Computed values

formula & symmetry & case & method & remark & result & experiment \\
\hline
TaTiPd4Zn2 & Cmmm, orthorhombic & - & DFT-HSE06 & - & net magnetic moment 0.17 μB/atom & - \\
InCuAsO4 & I-4 & - & DFT-r2SCAN & - & volume 14.1 Å³/atom & - \\
Al2PSbO8 & Cmmm, orthorhombic & - & RPA@r²SCAN & - & formation energy -2.44 eV/atom & - \\
Pb7SnS8 & Fm-3m & - & DFT-r2SCAN & doubtful: the gap is so narrow that the bands may be inverted & mean electron effective mass 0.14 m_e & - \\
SrRhGa6 & P4/mmm, tetragonal & - & DFT-HSE06 & - & density of states within about 0.2 eV of the Fermi level 0.283 states/eV per atom & - \\
Li2BiSbS4 & P2/m & - & SevenNet-0 (machine-learned potential) & - & formation energy -0.70 eV/atom & - \\
Li2S & Pnma & -1.5% biaxial strain in the (100) plane, other dimensions held & DFT-HSE06 & - & theoretical band gap 4.90 eV & - \\
BaSrPdGa & R3m, rhombohedral & - & DFT-HSE06 & - & volume 37.1 Å³/atom & - \\
ordered Hf0.2Ti0.8S0.8Se1.2 & P3m1, trigonal & ε_[1-100] = -2.4%, uniaxial & r²SCAN+rVV10 & - & theoretical band gap 0.00 eV & - \\
SnPbGe4 & Imm2 & +6.75% shear strain between [010] and [100] & DFT-r2SCAN & without LO-TO splitting & highest zone-center phonon frequency 271 cm-1 & - \\
MgGaAlSeS2Te & P1, triclinic & - & DFT-r2SCAN & - & formation energy -1.03 eV/atom & - \\
Nb3CoAl3Ge2 & P-62m & - & DFT-HSE06 & - & density of states within about 0.2 eV of the Fermi level 0.237 states/eV per atom & - \\
Sc2S3 (scandium(III) sulfide) & C2/m, monoclinic & ε_[010] = -2.25%, uniaxial & DFT (LDA) & - & theoretical smallest direct gap 0.972 eV & unstrained Sc2S3 (Fddd): band gap = 2.8 eV \\
MgSeO4 (magnesium selenate) & I-4, tetragonal & - & DFT-r2SCAN & - & lowest optical phonon at the zone centre (negative if imaginary) 99.80 cm⁻¹ & - \\
ReMoS3Te & P3m1, trigonal & external pressure of 6 GPa & optB88-vdW & - & volume 18.3 Å³/atom & - \\
Al3PAs2 & P3m1 & - & rev-vdW-DF2 & - & theoretical smallest direct gap 2.180 eV & - \\
GdCuO2 & P63/mmc, hexagonal & external pressure of 1.5 GPa & DFT-HSE06 & - & net magnetic moment 1.75 μB/atom & - \\
NbCr7 & I4/mmm, tetragonal & - & r²SCAN-L & - & volume 12.1 Å³/atom & - \\
rock salt indium phosphide & - & +1% (110) biaxial strain & SCAN & - & density of states within about 0.2 eV of the Fermi level 0.515 states/eV per atom; mean Fermi velocity 7.147 10⁵ m/s & - \\
Ti2TaSi6 & C222, orthorhombic & - & DFT-HSE06 & - & theoretical band gap 0.00 eV & - \\
InGaS3 & Cmc21, orthorhombic & - & r²SCAN+D3(BJ)-ATM & - & volume 22.4 Å³/atom & - \\
C2H6Zn & P21/c, monoclinic & external pressure of 0.5 GPa & DSH & - & theoretical band gap 7.15 eV & - \\
K2AcLaS4 & P2/m, monoclinic & - & SOGGA & doubtful & mean electron effective mass 0.63 m_e & - \\
Ca4SnTe5 & I4/mmm, tetragonal & - & DSH & - & theoretical smallest direct gap 1.105 eV & - \\
LaBiAl2O6 & Imm2, orthorhombic & ε_[100] = +1.5%, uniaxial & SevenNet-0 (machine-learned potential) & - & volume 11.4 Å³/atom & - \\
Fe9Ge & C2/m, monoclinic & external pressure of 5 GPa & DFT-HSE06 & - & volume 12.1 Å³/atom & - \\
Ir2ZnAl & P4/mmm, tetragonal & - & DFT-PBEsol & - & density of states within about 0.2 eV of the Fermi level 0.221 states/eV per atom; shear modulus (Hill average) 119.9 GPa; Young's modulus (Hill average) 308.9 GPa; elastic constant C11 381.5 GPa; elastic constant C12 175.4 GPa; elastic constant C13 177.6 GPa & - \\
ordered Ge0.6Si0.4 & R-3m, rhombohedral & - & DFT (LDA) & - & lowest optical phonon at the zone centre (negative if imaginary) 54.27 cm⁻¹ & - \\
LiCa2BiO & P4/mmm, tetragonal & - & rMS-RPBEl & - & theoretical smallest direct gap 0.500 eV & - \\
RbPbIrH6 & P3m1, trigonal & - & PBEsol+SOC & doubtful: it includes the strain energy of another functional's geometry & formation energy -0.16 eV/atom & - \\
ordered In0.8Ga0.2P0.6Sb0.4 & R3m, rhombohedral & external pressure of 4 GPa & DFT-PBEsol & - & volume 26.1 Å³/atom & - \\
BaY2O4 (barium yttrium oxide) & Cmcm, orthorhombic & - & G0W0+BSE & - & refractive index at 589 nm with excitons 2.072 & - \\